Computed values

Compound; Symmetry; System; Method; Largest screened d-shell local moment in the paramagnetic phase [μ_B]; max. d-shell μ_inst [μ_B]; Mass enhancement factor
TiN (titanium nitride); -; sheared by +2.4% between the [001] and [110] axes; PBEsol+DMFT; 0.108; 1.427; 1.188
CaCrMnP2; I-4m2; -; PBEsol+DMFT; 1.538; 2.363; 3.022